Calculated properties

Compound, Symmetry, Method, Volume [Å³ per atom]
trigonal CsLaSe2O8, P-3m1, BEEF-vdW, 23.0
tetragonal BaZnSnSi2, I-4m2, PBEsol, 22.7